DFT results

At the detailed balance with unit sticking on rev-vdW-DF2 level, CH3CH2CHCH2 adsorbed on Ru(10-15) (remark: this method missed its lab check on binding energies) shows a log10 of the rate constant for desorption in s⁻¹ at 200 °C of -3.3, a log10 of the rate constant for desorption in s⁻¹ at 300 °C of 0.3 and a log10 of the rate constant for desorption in s⁻¹ at 400 °C of 2.9.
At the r2SCAN level, a Ga atom (bonded to 4 O; 3.42 Å from the defect) at interstitial H (charge +1; as a hydroxyl; nearest metals In at 2.5 Å, Zn at 2.5 Å, Zn at 2.7 Å, Zn at 2.7 Å and In at 2.7 Å) in melt-quenched amorphous InGaZnO<sub>4</sub> (quench rate 270 K/ps) (remark: not checked against measurements; a learned potential made the glass; without the cell's charged background, about 0.2 eV higher per unit of positive charge; with the core hole its sign may differ) shows an initial-state contribution to the Ga 1s binding energy shift from the average over Ga atoms in the defect-free film of -0.14 eV and a Ga 1s BE shift (initial state only, same atom, defective minus pristine) of 0.08 eV.
According to HSE06, a C dopant on an O site (C<sub>O</sub>) in α-quartz silica (remark: this charge state isn't settled) has a shortest C–Si separation, defect charge -1 of 1.74 Å, a magnitude of the C displacement from its lattice site for defect charge -1 of 0.37 Å, a shortest C–Si separation, defect charge -2 of 1.75 Å and a magnitude of the C displacement from its lattice site for defect charge -2 of 0.46 Å.
At the HSE06 level, a defect pair of interstitial F and a substitutional Au atom (F<sub>i</sub>–Au<sub>Si</sub>) in Si (silicon) (charge +1, spin 1/2, about Cs symmetry, nucleus: Si with 4 Si at 2.35 to 2.36 Å, 3.69 Å from the atom with the most spin, mean of 2 alike) shows a spin density integrated over the atom's Voronoi cell of 0.022 electrons, a s-projected spin magnetization within the atom's PAW sphere of 0.002 electrons, a p contribution to the site's PAW-sphere spin magnetisation of 0.008 electrons and a d-orbital spin population in the atom's PAW sphere of 0.001 electrons.
At the rev-vdW-DF2 level, an ordered monolayer of the thiol C11H24S (R-SH → RS* + H*, R = undecyl, H* on a surface anion) on HfO<sub>2</sub>(-111) (monoclinic, clean surface) (surface density 2.29 molecules per nm², 1 in each cell) shows a number of gauche torsions along the tails, N<sub>g</sub> of 0 per cell, a number of adsorbate–surface bonds averaged over the molecules of 2 per molecule and an average S–Hf bond length (molecule–surface) of 2.74 Å.
According to transition-state theory on HSE06-D3(BJ)//r²SCAN+rVV10, the reaction O-H* + O-SiH2(NHtBu)* → (O)2SiH2* + tBuNH2 (later ligand exchange; following O-H* + SiH2(NHtBu)2 → O-SiH2(NHtBu)* + tBuNH2; the grafted Si is bonded to one O of the surface) on hydroxyl-covered α-Al<sub>2</sub>O<sub>3</sub>(0001) surface bearing 15.3 bridging OH groups nm⁻² (periodic surface cell, 1.37 nm²) (remark: r2SCAN+rVV10 missed its lab check on barriers; a higher saddle may lie on the way) has a log10(k/s⁻¹) at 100 °C of 2.2, a log10(k/s⁻¹) at 200 °C of 4.3, a log10(k/s⁻¹) at 300 °C of 5.7 and a log10(k/s⁻¹) at 400 °C of 6.6.
At the r2SCAN level, a free-standing 1.12 nm thick (111) film of RuAl (space group Pm-3m) (13 atomic layers, both faces Al-terminated, 300 K, current along [10-1]) (remark: not checked against measurements) shows a ballistic conductance per unit width at E − E<sub>F</sub> = -0.2 eV of 12.4 G₀/nm, a ballistic conductance per unit width at E − E<sub>F</sub> = -0.1 eV of 11.5 G₀/nm, a ballistic conductance per unit width at E − E<sub>F</sub> = +0.1 eV of 9.41 G₀/nm and a ballistic conductance per unit width at E − E<sub>F</sub> = +0.2 eV of 7.43 G₀/nm.
According to r2SCAN, Zn at the Σ19 (116) symmetric tilt grain boundary about [1-10] in bcc Mo (substitutional at the most open Mo site, one solute per 0.61 nm²) (remark: this method missed its lab check) has a segregation energy ΔE<sub>seg</sub> from a bulk Mo substitutional site (negative if bound) of -0.38 eV.
At the LAK on r²SCAN geometries level, a Zn atom (neighbours O at 1.90, 1.91 and 2.00 Å; H at 1.85 Å; nearest metal Zn at 2.74 Å; 1.66 Å from the defect) at an O vacancy holding two H (charge +1; as one H on metal and a hydroxyl; the missing O was bonded to 2 Ga and 2 Zn; nearest metals Zn at 1.7 Å, Ga at 1.9 Å, Ga at 2.3 Å, Zn at 2.5 Å and Ga at 3.4 Å) in non-crystalline In–Ga–Zn oxide with [In]:[Ga]:[Zn] = 1:3:2 (remark: not checked against measurements; a learned potential made the glass; it may ionize in a larger cell; the isotropic part lacks core polarization; this form is never the stable one in HSE06) shows a ⁶⁷Zn isotropic hf coupling of 131 MHz, a zinc-67 principal hyperfine parameter A of smallest magnitude of 122 MHz, an intermediate-magnitude principal value of the ⁶⁷Zn hyperfine tensor of 124 MHz and a ⁶⁷Zn HFC tensor principal value of greatest magnitude of 145 MHz.
At the optB88-vdW//r²SCAN+rVV10 level, the reaction O-H* + Ru(tmm)(CO)3 → O-Ru(CO)3(tmm·H)* (Ru(tmm)(CO)3 = tricarbonyl(trimethylenemethane)ruthenium) at a full inhibitor layer of (dimethylamino)trimethylsilane (bound by SiMe3(NMe2) + H* → SiC3H9* + C2H7N; 3.0 per nm²), less one molecule per cell, on hydroxylated m-ZrO<sub>2</sub>(-111) with 4.5 bridging OH/nm² (simulation cell cross-section 1.33 nm²) (remark: not checked against measurements) shows an E<sub>TS</sub> relative to the separated reactants of 0.33 eV, an activation barrier from the adsorbed state of 1.31 eV, a shift of the transition-state energy by the inhibitor, inhibited less uninhibited surface, each at its best site of 0.20 eV and an adsorbed-product state energy with respect to the isolated reactants of -0.17 eV.